With DFT-HSE06, we obtain for a substitutional Cr impurity at the Ti site (Cr_Ti) in anatase (titania) (charge +2, spin 1, about Cs symmetry, nucleus: O with 3 Ti at 1.92 to 1.99 Å, 4.35 Å from the atom with the most spin, mean of 2 alike) (remark: a lower, rearranged state exists; the ground state is unsure) an isotropic ¹⁷O hyperfine coupling a of -3.26 MHz, an axial ¹⁷O hyperfine coupling b (A∥ = a + 2b) of -2.50 MHz, a quadrupole coupling eQVzz/h of ¹⁷O of -1.17 MHz, a field-gradient asymmetry η of 0.75, a net spin on the atom (in its Voronoi cell) of 0.027 electrons and a net s spin on the atom (in its PAW sphere) of 0.001 electrons.
With HSE06 + one-dimensional multiphonon theory, we obtain for Se on N's site in wurtzite AlN in P63mc (net spin 0 μB at charge +1 and 1 μB at charge 0) (remark: from an extrapolated curve; such values missed their lab check badly, and real capture can be far faster) a direct multiphonon capture cross-section at 300 K (electron capture at charge +1) of 1.1e-14 cm², a direct multiphonon capture cross-section at 150 K (electron capture at charge +1) of 4.8e-15 cm², a direct multiphonon capture cross-section at 450 K (electron capture at charge +1) of 2.1e-14 cm², a direct multiphonon capture coefficient at 300 K (electron capture at charge +1) of 2.4e-07 cm³/s and an activation energy of the capture cross-section near 300 K (electron capture at charge +1) of 0.04 eV.
Calculations on randomly placed Ta atoms on Al sites in ruthenium aluminide in No. 221 (concentration 24% on the aluminum sublattice, 11.8 per 100 sites overall) with DFT-PBEsol yield a typical distance from Ta to the nearest Ta of 3.12 Å, a typical distance from Ta to the nearest Al of 2.97 Å, a typical distance from Ta to the nearest Ru of 2.58 Å, a typical distance from Al to the nearest Al of 2.97 Å, a typical distance from Al to the nearest Ru of 2.58 Å and a typical distance from Ru to the nearest Ru of 2.97 Å.
With ωB97M-V/SMD//B3LYP-D4 with 12 explicit outer waters, we obtain for the formation of [Cd(C2O4)2(H2O)2]²⁻ from [Cd(C2O4)(H2O)4] and C2O4²⁻ with release of 2 H2O in aqueous solution (ligand, in any protonation state: oxalate) (remark: this method missed its lab check; the method's mean absolute error on like measurements is 2.5 log units) a log10 of the binding constant at 25 °C of 2.0 and a standard Gibbs energy of reaction at 25 °C of -11.6 kJ/mol.